Calculated properties

Q: What does rev-vdW-DF2 give for ZrSi<sub>3</sub>C<sub>2</sub>Ge<sub>2</sub> (P3m1)?
A: The average DOS within approximately ±0.4 eV of the Fermi level is 0.280 states/eV per atom.